r2SCAN on r2SCAN+rVV10 geometries predicts that the adsorbed product of the step O-H* + Hf(OiPr)4 → O-Hf(OiPr)3* + iPrOH on α-cristobalite SiO2(101) with 4.9 single silanols per nm² (coverage 0.61 per nm²) (remark: the product may have lower forms) has a vacuum level with the adsorbate relative to that of the adsorbate-free surface of -0.51 eV.